Computed values

When a surface N atom (bonded to 3 Si, and to O of the adsorbate; 1.5 Å below the adsorbate-free surface's top heavy atom) beside intact adsorbed O3 on NH2/NH-terminated a-Si3N4 (4.3 NH2 nm⁻², 4.3 NH nm⁻²) (surface coverage 0.86 nm⁻²) is calculated with r2SCAN+rVV10 (remark: one small patch, and a learned potential made the glass; the surface is metastable, as it has a lower form; at best metastable, as a reacted form is lower), the shortest N–Si bond length is 1.86 Å, the maximum N–Si bond length is 1.94 Å and the N(surface)-O(adsorbate) bond distance is 1.43 Å.